DFT results

Formula & System & Functional & Remark & Result \\
\hline
Ga2O3 (amorphous) & Ga atom (bonded to 4 O at 1.81 to 1.87 Å) (the higher in coupling of 2 such), quenched, defect-free, sample ID 1 & HSE06 on r²SCAN geometries & such values missed their lab check; a learned potential made the glass & NQCC C_Q for Ga-71 19.8 MHz \\
gallium zinc oxide (amorphous, 5 Ga per 1 Zn) & Ga atom (bonded to 4 O; 3.56 Å from the defect) at interstitial H (charge -1; as H on metal; nearest metals Zn at 1.7 Å, Ga at 1.7 Å, Zn at 3.1 Å, Ga at 3.2 Å and Zn at 3.2 Å) & DFT (r2SCAN) & such values missed their lab check; a learned potential made the glass; usually not the lowest form at this charge; includes a lasting rearrangement of the glass; the sign means little, as η is near 1 & NQCC C_Q for Ga-71 15.3 MHz; EFG asymmetry parameter η 0.96 \\
a-InGaZnO4 (low density, 4.75 g/cc) & Ga atom (bonded to 4 O at 1.81 to 1.89 Å), quenched, defect-free, sample ID 1 & DFT (r2SCAN) & such values missed their lab check; a learned potential made the glass & NQCC C_Q for Ga-71 -15.0 MHz; EFG asymmetry parameter η 0.77 \\
amorphous In-Ga-Zn oxide (In:Ga:Zn = 10:1:1) & Ga atom (bonded to 5 O at 1.89 to 1.99 Å), defect-free, quenched sample 2 & HSE06 on r²SCAN geometries & such values missed their lab check; a learned potential made the glass & NQCC C_Q for Ga-71 7.4 MHz \\
amorphous In-Ga-Zn oxide (In:Ga:Zn = 1:2:1) & Ga atom (bonded to 4 O; 3.18 Å from the defect) (the higher in coupling of 2 such) at interstitial H (charge +1; as a hydroxyl; nearest metals Zn at 2.5 Å, Zn at 2.5 Å, Zn at 2.5 Å, Ga at 3.2 Å and Ga at 3.2 Å) & DFT (r2SCAN) & such values missed their lab check; a learned potential made the glass & NQCC C_Q for Ga-71 14.0 MHz; EFG asymmetry parameter η 0.29 \\
gallium zinc oxide (amorphous, 1 Ga per 1 Zn) & Ga atom (bonded to 4 O; 3.21 Å from the defect) at an O vacancy (charge +2; the missing O was bonded to 1 Ga and 3 Zn; nearest metals Ga at 2.1 Å, Zn at 2.2 Å, Zn at 2.2 Å, Zn at 2.2 Å and Ga at 3.0 Å) & DFT (r2SCAN) & such values missed their lab check; a learned potential made the glass; includes a lasting rearrangement of the glass; the sign means little, as η is near 1 & NQCC C_Q for Ga-71 -17.0 MHz; EFG asymmetry parameter η 0.97 \\
gallium zinc oxide (amorphous, 1 Ga per 5 Zn) & Ga atom (bonded to 4 O at 1.79 to 1.95 Å), quenched, defect-free, sample ID 2 & LAK on r²SCAN geometries & such values missed their lab check; a learned potential made the glass & NQCC C_Q for Ga-71 29.7 MHz \\
gallium zinc oxide (amorphous, 2 Ga per 1 Zn) & Ga atom (bonded to 4 O and 1 H; to 4 O without the defect; 1.78 Å from the defect) at an O vacancy holding two H (charge +2; as one H on metal and a hydroxyl; the missing O was bonded to 3 Ga; nearest metals Ga at 1.6 Å, Ga at 2.0 Å, Ga at 2.7 Å, Ga at 3.4 Å and Ga at 3.4 Å) & LAK on r²SCAN geometries & such values missed their lab check; a learned potential made the glass; includes a lasting rearrangement of the glass & NQCC C_Q for Ga-71 23.8 MHz \\
non-crystalline In–Ga–Zn oxide with [In]:[Ga]:[Zn] = 1:1:4 & Ga atom (bonded to 4 O; 3.57 Å from the defect) at an O vacancy holding one H (charge +1; as H on metal; the missing O was bonded to 1 In, 1 Ga and 2 Zn; nearest metals Ga at 1.9 Å, Zn at 2.0 Å, In at 2.5 Å, Zn at 2.6 Å and Zn at 3.3 Å) & HSE06 on r²SCAN geometries & such values missed their lab check; a learned potential made the glass & NQCC C_Q for Ga-71 11.7 MHz \\
amorphous In-Ga-Zn oxide (In:Ga:Zn = 1:3:2) & Ga atom (bonded to 5 O; 3.93 Å from the defect) at an O vacancy holding two H (charge 0; as two H on metals; the missing O was bonded to 2 In, 1 Ga and 1 Zn; nearest metals In at 1.6 Å, Ga at 1.8 Å, Zn at 2.7 Å, In at 3.3 Å and Ga at 3.8 Å) & LAK on r²SCAN geometries & such values missed their lab check; a learned potential made the glass; the structure isn't a minimum in HSE06; includes a lasting rearrangement of the glass; the sign means little, as η is near 1 & NQCC C_Q for Ga-71 20.5 MHz \\
non-crystalline In–Ga–Zn oxide with [In]:[Ga]:[Zn] = 2:2:1 & Ga atom (bonded to 6 O at 1.87 to 2.05 Å), quenched, defect-free, sample ID 5 & HSE06 on r²SCAN geometries & such values missed their lab check; a learned potential made the glass & NQCC C_Q for Ga-71 -18.3 MHz \\
indium gallium oxide (amorphous, 1 In per 5 Ga) & Ga atom (bonded to 6 O; 2.95 Å from the defect) at an O vacancy holding two H (charge +2; as one H on metal and a hydroxyl; the missing O was bonded to 3 Ga; nearest metals Ga at 2.0 Å, Ga at 2.2 Å, Ga at 2.6 Å, Ga at 3.2 Å and Ga at 3.4 Å) & DFT (r2SCAN) & such values missed their lab check; a learned potential made the glass & NQCC C_Q for Ga-71 -6.9 MHz; EFG asymmetry parameter η 0.46 \\
gallium zinc oxide (amorphous, 1 Ga per 2 Zn) & Ga atom (bonded to 4 O; 3.98 Å from the defect) at an O vacancy holding one H (charge -1; as H on metal; the missing O was bonded to 2 Ga and 1 Zn; nearest metals Ga at 1.6 Å, Ga at 1.7 Å, Zn at 2.1 Å, Zn at 2.6 Å and Zn at 3.5 Å) & HSE06 on r²SCAN geometries & such values missed their lab check; a learned potential made the glass; metals trap two of the electrons, and in HSE06 such forms are almost never as stable as charge +1 & NQCC C_Q for Ga-71 -21.0 MHz \\
non-crystalline In–Ga–Zn oxide with [In]:[Ga]:[Zn] = 1:1:2 & Ga atom (bonded to 4 O; 3.98 Å from the defect) at interstitial H (charge +1; as a hydroxyl; nearest metals Zn at 2.4 Å, Zn at 2.6 Å, Zn at 2.9 Å, In at 2.9 Å and In at 3.4 Å) & LAK on r²SCAN geometries & such values missed their lab check; a learned potential made the glass & NQCC C_Q for Ga-71 -9.6 MHz \\
non-crystalline In–Ga–Zn oxide with [In]:[Ga]:[Zn] = 2:1:1 & Ga atom (bonded to 4 O at 1.82 to 1.90 Å), quenched, defect-free, sample ID 5 & r²SCAN with semicore states & such values missed their lab check; a learned potential made the glass & NQCC C_Q for Ga-71 22.2 MHz \\
indium gallium oxide (amorphous, 3 In per 1 Ga) & Ga atom (bonded to 4 O at 1.83 to 1.88 Å) (the higher in coupling of 2 such), quenched, defect-free, sample ID 2 & LAK on r²SCAN geometries & such values missed their lab check; a learned potential made the glass & NQCC C_Q for Ga-71 17.9 MHz \\
amorphous In-Ga-Zn oxide (In:Ga:Zn = 4:2:3) & Ga atom (bonded to 4 O at 1.81 to 1.89 Å), defect-free, quenched sample 4 & HSE06 on r²SCAN geometries & such values missed their lab check; a learned potential made the glass & NQCC C_Q for Ga-71 -19.6 MHz \\
amorphous In-Ga-Zn oxide (In:Ga:Zn = 2:3:1) & Ga atom (bonded to 4 O; to 5 O without the defect; 2.52 Å from the defect) at an O vacancy holding two H (charge 0; as two H on metals; the missing O was bonded to 1 In and 2 Ga; nearest metals Ga at 1.8 Å, In at 2.1 Å, Ga at 2.5 Å, Zn at 3.3 Å and Ga at 3.4 Å) & DFT (r2SCAN) & such values missed their lab check; a learned potential made the glass & NQCC C_Q for Ga-71 12.9 MHz; EFG asymmetry parameter η 0.43 \\
non-crystalline In–Ga–Zn oxide with [In]:[Ga]:[Zn] = 4:1:1 & Ga atom (bonded to 4 O at 1.82 to 1.85 Å), quenched, defect-free, sample ID 3 & HSE06 on r²SCAN geometries & such values missed their lab check; a learned potential made the glass & NQCC C_Q for Ga-71 19.4 MHz \\